Simulation summary

At the DFT-PBEsol level, PtRhCu2 (I-4m2) shows an electronic density of states near the Fermi level (within about 0.2 eV) of 1.287 states/eV per atom, an average Fermi velocity of 1.947 10⁵ m/s, a spin polarization near the Fermi level of -5.86 %, a modulus of rigidity (Hill average) of 69.85 GPa, a modulus of elasticity (Hill average) of 189.8 GPa and an elastic constant C11 of 269.4 GPa. According to WC, alpha-Ti (P6_3/mmc) has an electronic density of states near the Fermi level (within about 0.2 eV) of 1.050 states/eV per atom.